DFT results

KLu2F7 (#65); HSE06 hybrid DFT; theoretical energy band gap 8.62 eV
Li2Pt2H3 (#47); DFT (PBEsol); theoretical energy band gap 0.00 eV
alpha-AgVO3; r2SCAN meta-GGA; theoretical energy band gap 2.00 eV
ScBe12 (I4/mmm); r2SCAN meta-GGA; theoretical energy band gap 0.00 eV
Sc2Se3 (#162); HSE06 hybrid DFT; theoretical energy band gap 1.06 eV; vs observed: Sc2Se3 (Fddd): band gap = 2.13 eV
RhAsS (#198); r²SCANh; theoretical energy band gap 1.95 eV; vs observed: RhAsS (phase not stated): band gap = 1.2 eV
Ge2Te3Br4 (P-3m1); HSE06 hybrid DFT; theoretical energy band gap 0.82 eV
cristobalite-type BAsO4; HSE06 hybrid DFT; theoretical energy band gap 6.86 eV
Zn2As3Br (#15); HSE06 hybrid DFT; theoretical energy band gap 1.97 eV
LiAsTe2 (#227); G0W0 with spin-orbit coupling; theoretical energy band gap 1.17 eV
Na2Li2Cu2Se3 (#107); HSE06 hybrid DFT; theoretical energy band gap 1.90 eV
CaV2O6 (C2/m); r2SCAN meta-GGA; theoretical energy band gap 3.20 eV
β-Mg2P2O7 (#12); HSE06 hybrid DFT; theoretical energy band gap 7.49 eV
CrF3 (#167); r²SCAN+rVV10; theoretical energy band gap 3.05 eV
PbHg2Br3Cl3 (#146); HSE06 hybrid DFT; theoretical energy band gap 2.16 eV
TlNbOCl4 (#5); HSE06 hybrid DFT; theoretical energy band gap 2.62 eV
ZrNiH3 (Cmcm); r2SCAN meta-GGA; theoretical energy band gap 0.00 eV
LiCa2SbTe4 (#139); HSE06 hybrid DFT; theoretical energy band gap 0.00 eV
LaAlSnS4 (#4); HSE06 hybrid DFT; theoretical energy band gap 3.01 eV
PdZr2S4 (Cm); HSE06 hybrid DFT; theoretical energy band gap 1.04 eV
Sn2GeSe3 (#156); HSE06 hybrid DFT; theoretical energy band gap 0.34 eV
Ga2SiAsSe2 (#156); G0W0 with spin-orbit coupling; theoretical energy band gap 1.58 eV
double perovskite Sr2AlNbO6; r2SCAN meta-GGA; theoretical energy band gap 3.50 eV
Y2O2(O2) (#12); r²SCAN+rVV10; theoretical energy band gap 4.26 eV